First-principles data

Q: What does HSE06 on r²SCAN geometries give for gallium arsenide (space group F-43m, No. 216) (under [111] uniaxial tensile stress) (remark: the same calculation in r2SCAN missed its lab check)?
A: The estimated ideal tensile strength σ_ideal at the r2SCAN peak-stress strain is 13.0 GPa.

Task: estimate the GGA-PBEsol result for Si substituting for Mo at the Σ3 (111)[1-10] symmetric tilt grain boundary in bcc Mo (silicon at an areal density of one atom per 0.17 nm² of interface, tensile loading normal to the interface at 0 K, no transverse strain allowed, 30-site bicrystal with a minimum width of 4.5 Å and interfaces 14 Å apart) (remark: not checked against measurements; usually a few % past an instability).
Answer: ideal strength in tension, taken as the highest normal stress 31.1 GPa